First-principles data

[TM] tetragonal ZnTiGa2 in P4/mmm: E_f = -0.48 eV per atom
[optB88-vdW] trigonal Ge2Ga2Te5 in P-3m1 (remark: doubtful: it includes the strain energy of another functional's geometry): E_f = -0.13 eV per atom
[SOGGA] trigonal BaIrRhO6 in P-31m: E_f = -1.28 eV per atom
[optB88-vdW] orthorhombic MoCu3 in Pmmn (remark: doubtful: it includes the strain energy of another functional's geometry): E_f = 0.35 eV per atom
[HSE06] trigonal In5AlP5As in P3m1 (remark: doubtful: it includes the strain energy of another functional's geometry): E_f = -0.38 eV per atom
[PBEsol] rhombohedral CdSc4Sb4Se in R3m: E_f = -0.43 eV per atom
[r²SCAN] monoclinic Ca2RuSbO6 in C2/m: E_f = -2.19 eV per atom
[LDA] hexagonal ordered W0.25Mo0.75STe in P-6m2 (remark: doubtful: it includes the strain energy of another functional's geometry): E_f = -0.61 eV per atom
[SOGGA] C16H12N8O2 in P-1 (remark: doubtful: it includes the strain energy of another functional's geometry): E_f = -0.04 eV per atom
[MACE-MPA-0 (machine-learned potential)] Pb5HgO6 in C2/m: E_f = -0.96 eV per atom
[MACE-MPA-0 (machine-learned potential)] orthorhombic Pd6CuAl2 in Fmmm: E_f = -0.60 eV per atom
[rVV10] tetragonal Ta2VW3 in P4/mmm (remark: doubtful: it includes the strain energy of another functional's geometry): E_f = -0.04 eV per atom
[rev-vdW-DF2] monoclinic TlZnI3 in C2/m: E_f = -0.85 eV per atom
[MS-B86bl] Ir2B3 in P63/mmc: E_f = -0.09 eV per atom
[rev-vdW-DF2] trigonal Ti3Sn2S3Se7 in P3m1: E_f = -0.87 eV per atom
[PET-MAD-S 1.6 (machine-learned potential)] rhombohedral ordered Zr2In0.5Ga0.5C in R-3m: E_f = -0.85 eV per atom
[SevenNet-l3i5 (machine-learned potential)] trigonal Ni2Pd4Cu3Sn3 in P3m1: E_f = -0.24 eV per atom
[r2SCAN+D3(BJ)-ATM] tetragonal Sn2HfO4 in P42/mbc: E_f = -2.37 eV per atom
[PBEsol] Ag4Mg5Al in P4/mmm: E_f = -0.18 eV per atom
[WC] monoclinic ordered K0.4Li0.6Br in C2/m (remark: doubtful: it includes the strain energy of another functional's geometry): E_f = -1.85 eV per atom
[AM05] orthorhombic Pd2AgAuZn in Cmcm (remark: doubtful: it includes the strain energy of another functional's geometry): E_f = -0.30 eV per atom
[r²SCAN] cubic TiMn4Mo in F-43m: E_f = 0.14 eV per atom
[r²SCAN] Pt3Ni5Ge3Si5 in Cm: E_f = -0.47 eV per atom
[LDA] orthorhombic CuW3 in Immm (remark: doubtful: it includes the strain energy of another functional's geometry): E_f = 0.36 eV per atom